DFT results

The reaction Ru(tmm)(CO)3 → RuC7H6O3* (in which its C bonds to the surface's O; Ru(tmm)(CO)3 = tricarbonyl(trimethylenemethane)ruthenium) on clean a-HfO2 surface (1.19 nm² cell) was studied in rev-vdW-DF2//r2SCAN+rVV10 (remark: not checked against measurements; one patch of a glass that a learned potential made), where its energy change of reaction from isolated reactants to adsorbed products equals -1.08 eV.